MnNiZn3Cd3 (Amm2) | OFR2 | electronic DOS in a window of about ±0.4 eV centered on the Fermi energy 0.389 states/eV per atom | spin polarization near the Fermi level -13.95 % | largest local spin magnetic moment μ_spin 3.467 Bohr magnetons